Calculated properties

free-standing (001) slab of polar orthorhombic (Pca21) ZrO2 with 6 cation layers, P ∥ c, 1×2 lateral cell, 2 OH⁻ on the positive end and 2 H⁺ on the negative end, 1 Zr replaced by Nb and 1 O replaced by N per 53 Å² cell, dopants in cation layer 1 counted from the negative face / r2SCAN+rVV10 (remark: this method missed its lab check) / segregation energy from the film's middle (negative if favorable): -1.234 eV per Nb